First-principles data

| Formula | Case | Method | Force pulling the MoCl fragment back toward the surface at 171.19 fs [eV/Å] | Force pulling the MoCl fragment back toward the surface at 220.31 fs [eV/Å] | Force pulling the MoCl fragment back toward the surface at 287.29 fs [eV/Å] |
|---|---|---|---|---|---|
| initially clean Mo(100) surface with Cl at a coverage of 1.3 × 10¹⁴ cm⁻² | recoil ejection of MoCl from the surface, MoCl kicked as a unit along the outward surface normal, shared ligands included, bound by 9 Mo-Mo and 1 Cl-Mo bonds, Mo 2.11 Å below the topmost atom, 0.79 nm² supercell, T = 0 K, one 8.232 eV recoil trajectory | r²SCAN molecular dynamics | 0.88 | 0.59 | 0.21 |